Simulation summary

When H_{O} (site 2 of 4) in BiIO₄ (space group Pca2₁) (1 in 16) is calculated with r2SCAN+D3(BJ), the lattice parameter a is 5.622 Å, the b lattice parameter is 10.97 Å, the lattice parameter c is 5.699 Å, the avg. dopant–NN distance is 2.096 Å and the per-atom volume change ΔV/V0 is -1.079 %. When Ni₉Nb₃Ti₂Zr (space group P1) is calculated with r2SCAN meta-GGA, the V/N is 13 Å³/atom.